Simulation summary

| Compound | System | Method | Remark | Result |
|---|---|---|---|---|
| amorphous InZnO_x (In/Zn = 5/1) | In atom (neighbours O at 2.03, 2.04, 2.11, 2.24 and 2.44 Å; nearest metal In at 3.00 Å; 3.77 Å from the defect) at an O vacancy holding one H (charge 0; as H on metal; the missing O was bonded to 4 In; nearest metals In at 1.8 Å, In at 2.4 Å, In at 2.7 Å, In at 2.7 Å and Zn at 3.4 Å) | r2SCAN | a learned potential made the glass; it may ionize in a larger cell; this form is never the stable one in HSE06 | Ns↑ − Ns↓ in the atom's PAW sphere 0.002 electrons; np↑ − np↓ within the atomic PAW sphere 0.005 electrons; d contribution to the atomic spin moment inside the PAW sphere 0.009 electrons |
| amorphous In-Ga-Zn-O (In:Ga:Zn = 5:1:3) | In atom (neighbours O at 2.12, 2.18, 2.19, 2.22, 2.29 and 2.54 Å; nearest metal Zn at 3.01 Å; 6.35 Å from the defect) at an O vacancy holding one H (charge 0; as H on metal; the missing O was bonded to 1 Ga and 2 Zn; nearest metals Zn at 1.6 Å, Zn at 2.0 Å, Ga at 2.3 Å, In at 3.1 Å and Ga at 3.4 Å) | LAK on r2SCAN geometries | a learned potential made the glass; it may ionize in a larger cell; this form is never the stable one in HSE06 | Ns↑ − Ns↓ in the atom's PAW sphere 0.003 electrons; np↑ − np↓ within the atomic PAW sphere 0.002 electrons; d contribution to the atomic spin moment inside the PAW sphere 0.000 electrons |
| amorphous In-Ga-Zn-O (In:Ga:Zn = 1:3:6) | H atom (neighbours Ga at 1.59 Å (which has 3 O), Zn at 1.72 Å (4 O); nearest O at 2.29 and 2.48 Å) at an O vacancy with one H 4.0 Å away (charge 0; as H on metal; the missing O was bonded to 1 Ga and 3 Zn; the metals nearest to the vacant site are Zn at 1.6 Å, Zn at 1.7 Å, Zn at 1.8 Å, Zn at 3.5 Å and Zn at 3.5 Å) | LAK on r2SCAN geometries | a learned potential made the glass; this form is never the stable one in HSE06 | Ns↑ − Ns↓ in the atom's PAW sphere 0.004 electrons |
| reduced-density amorphous InGaZnO₄ (ρ = 5.24 g cm⁻³) | Ga atom (neighbours O at 1.79, 1.82 and 1.85 Å; H at 1.84 Å; nearest metal Ga at 3.29 Å; 1.83 Å from the defect) at an O vacancy holding one H (charge 0; as H on metal; the missing O was bonded to 2 Ga and 1 Zn; nearest metals Ga at 1.8 Å, Ga at 1.8 Å, In at 3.0 Å, Zn at 3.1 Å and Zn at 4.0 Å) | LAK on r2SCAN geometries | a learned potential made the glass; this form is never the stable one in HSE06 | Ns↑ − Ns↓ in the atom's PAW sphere 0.000 electrons; np↑ − np↓ within the atomic PAW sphere 0.006 electrons; d contribution to the atomic spin moment inside the PAW sphere 0.000 electrons |
| amorphous GaZnO_x (Ga/Zn = 5/1) | O atom (neighbours Ga at 1.84 Å (which has 3 O), Ga at 1.87 Å (4 O), Ga at 1.94 Å (5 O); 2.93 Å from the defect) at an O vacancy with one H 2.5 Å away (charge 0; as H on metal; the missing O was bonded to 2 Ga and 1 Zn; the metals nearest to the vacant site are Ga at 1.7 Å, Ga at 1.8 Å, Zn at 2.4 Å, Ga at 2.9 Å and Ga at 3.1 Å) | HSE06 on r2SCAN geometries | a learned potential made the glass; this form is never the stable one in HSE06 | Ns↑ − Ns↓ in the atom's PAW sphere 0.005 electrons; np↑ − np↓ within the atomic PAW sphere 0.054 electrons |
| amorphous In-Ga-Zn-O (In:Ga:Zn = 2:3:1) | H atom (neighbours Ga at 1.67 Å (which has 4 O); nearest O at 2.43 and 2.56 Å) at an O vacancy holding one H (charge 0; as H on metal; the missing O was bonded to 1 In, 2 Ga and 1 Zn; nearest metals Ga at 1.9 Å, Zn at 2.1 Å, Ga at 2.5 Å, In at 2.7 Å and Ga at 3.3 Å) | r2SCAN | a learned potential made the glass; it may ionize in a larger cell; this form is never the stable one in HSE06 | Ns↑ − Ns↓ in the atom's PAW sphere 0.007 electrons |
| amorphous In-Zn oxide (In:Zn = 1:1) | In atom (neighbours O at 2.08, 2.09, 2.12 and 2.35 Å; H at 1.91 Å; nearest metal Zn at 3.03 Å; 1.91 Å from the defect) at an O vacancy holding one H (charge 0; as H on metal; the missing O was bonded to 1 In and 2 Zn; nearest metals Zn at 1.6 Å, In at 2.1 Å, Zn at 2.3 Å, In at 2.9 Å and Zn at 3.4 Å) | LAK on r2SCAN geometries | a learned potential made the glass; this form is never the stable one in HSE06 | Ns↑ − Ns↓ in the atom's PAW sphere 0.006 electrons; np↑ − np↓ within the atomic PAW sphere 0.010 electrons; d contribution to the atomic spin moment inside the PAW sphere 0.002 electrons |
| amorphous In-Ga-Zn-O (In:Ga:Zn = 1:1:2) | In atom (neighbours O at 2.07, 2.15, 2.18, 2.22, 2.23 and 2.33 Å; nearest metal Zn at 2.99 Å; 4.77 Å from the defect) at an O vacancy holding one H (charge 0; as H on metal; the missing O was bonded to 2 In and 2 Zn; nearest metals In at 2.0 Å, Zn at 2.1 Å, In at 2.2 Å, Zn at 2.2 Å and Zn at 3.5 Å) | LAK on r2SCAN geometries | a learned potential made the glass; this form is never the stable one in HSE06 | Ns↑ − Ns↓ in the atom's PAW sphere 0.002 electrons; np↑ − np↓ within the atomic PAW sphere 0.000 electrons; d contribution to the atomic spin moment inside the PAW sphere 0.000 electrons |
| amorphous In-Ga-Zn-O (In:Ga:Zn = 1:4:1) | O atom (neighbours Ga at 1.98 Å (which has 5 O), Zn at 1.98 Å (4 O), Zn at 2.01 Å (4 O), In at 2.31 Å (5 O); 2.42 Å from the defect) at an O vacancy with one H 4.3 Å away (charge 0; as H on metal; the missing O was bonded to 3 Ga; the metals nearest to the vacant site are Ga at 1.7 Å, Zn at 2.0 Å, In at 2.1 Å, Ga at 3.1 Å and Zn at 3.4 Å) | LAK on r2SCAN geometries | a learned potential made the glass; this form is never the stable one in HSE06 | Ns↑ − Ns↓ in the atom's PAW sphere 0.004 electrons; np↑ − np↓ within the atomic PAW sphere 0.046 electrons |
| a-Ga₂O₃ | Ga atom (neighbours O at 1.83, 1.85, 1.85 and 1.88 Å; nearest metal Ga at 2.82 Å; 5.21 Å from the defect) at an O vacancy holding one H (charge 0; as H on metal; the missing O was bonded to 3 Ga; nearest metals Ga at 1.8 Å, Ga at 2.3 Å, Ga at 2.8 Å, Ga at 3.1 Å and Ga at 3.6 Å) | r2SCAN | a learned potential made the glass; this form is never the stable one in HSE06 | Ns↑ − Ns↓ in the atom's PAW sphere 0.002 electrons; np↑ − np↓ within the atomic PAW sphere 0.001 electrons; d contribution to the atomic spin moment inside the PAW sphere 0.003 electrons |
| amorphous In-Ga-Zn-O (In:Ga:Zn = 1:3:2) | O atom (neighbours Ga at 1.86 Å (which has 4 O), Ga at 1.96 Å (5 O), Ga at 1.98 Å (4 O); 5.26 Å from the defect) at an O vacancy (charge +1; the missing O was bonded to 3 Ga; nearest metals Ga at 2.1 Å, Ga at 2.5 Å, Ga at 2.6 Å, Zn at 2.7 Å and Ga at 3.5 Å) | LAK on r2SCAN geometries | a learned potential made the glass; this form is never the stable one in HSE06 | Ns↑ − Ns↓ in the atom's PAW sphere 0.010 electrons; np↑ − np↓ within the atomic PAW sphere 0.098 electrons |
| amorphous GaZnO_x (Ga/Zn = 1/2) | H atom (neighbours Zn at 1.62 Å (which has 2 O), Zn at 1.69 Å (3 O); nearest O at 2.67 and 2.75 Å) at an O vacancy holding one H (charge 0; as H on metal; the missing O was bonded to 1 Ga and 2 Zn; nearest metals Zn at 1.2 Å, Ga at 1.7 Å, Zn at 2.5 Å, Zn at 3.3 Å and Ga at 3.4 Å) | HSE06 on r2SCAN geometries | a learned potential made the glass; it may ionize in a larger cell; this form is never the stable one in HSE06 | Ns↑ − Ns↓ in the atom's PAW sphere 0.051 electrons |
| amorphous In-Ga-Zn-O (In:Ga:Zn = 1:1:4) | In atom (neighbours O at 2.04, 2.06, 2.08 and 2.08 Å; nearest metal Zn at 3.10 Å; 4.53 Å from the defect) at an O vacancy holding one H (charge 0; as H on metal; the missing O was bonded to 1 Ga and 2 Zn; nearest metals Ga at 1.9 Å, Zn at 2.0 Å, Zn at 2.3 Å, In at 2.8 Å and Zn at 3.5 Å) | LAK on r2SCAN geometries | a learned potential made the glass; it may ionize in a larger cell; this form is never the stable one in HSE06 | Ns↑ − Ns↓ in the atom's PAW sphere 0.001 electrons; np↑ − np↓ within the atomic PAW sphere -0.002 electrons; d contribution to the atomic spin moment inside the PAW sphere 0.000 electrons |
| amorphous Ga-Zn oxide (Ga:Zn = 2:1) | H atom (neighbours Ga at 1.62 Å (which has 3 O), Zn at 1.88 Å (3 O); nearest O at 2.55 and 2.72 Å) at an O vacancy holding one H (charge 0; as H on metal; the missing O was bonded to 2 Ga and 1 Zn; nearest metals Ga at 1.7 Å, Ga at 1.9 Å, Zn at 2.0 Å, Zn at 3.1 Å and Ga at 3.3 Å) | r2SCAN | a learned potential made the glass; it may ionize in a larger cell; this form is never the stable one in HSE06 | Ns↑ − Ns↓ in the atom's PAW sphere 0.025 electrons |
| amorphous In-Ga-Zn-O (In:Ga:Zn = 3:2:1) | O atom (neighbours Ga at 1.85 Å (which has 4 O), In at 2.07 Å (4 O), In at 2.22 Å (5 O); 2.97 Å from the defect) at an O vacancy holding one H (charge 0; as H on metal; the missing O was bonded to 4 In; nearest metals In at 2.1 Å, In at 2.1 Å, In at 2.1 Å, In at 2.6 Å and In at 2.9 Å) | HSE06 on r2SCAN geometries | a learned potential made the glass; it may ionize in a larger cell; this form is never the stable one in HSE06 | Ns↑ − Ns↓ in the atom's PAW sphere 0.002 electrons; np↑ − np↓ within the atomic PAW sphere 0.048 electrons |
| amorphous In-Ga-Zn oxide (In:Ga:Zn = 3:1:1) | In atom (neighbours O at 2.07, 2.07, 2.11, 2.16 and 2.23 Å; nearest metal In at 3.21 Å; 4.39 Å from the defect) at an O vacancy with one H 2.4 Å away (charge 0; as H on metal; the missing O was bonded to 3 In and 1 Ga; the metals nearest to the vacant site are Ga at 1.6 Å, In at 2.3 Å, In at 2.5 Å, In at 3.6 Å and Ga at 3.8 Å) | r2SCAN | a learned potential made the glass; it may ionize in a larger cell; this form is never the stable one in HSE06 | Ns↑ − Ns↓ in the atom's PAW sphere 0.005 electrons; np↑ − np↓ within the atomic PAW sphere 0.001 electrons; d contribution to the atomic spin moment inside the PAW sphere 0.001 electrons |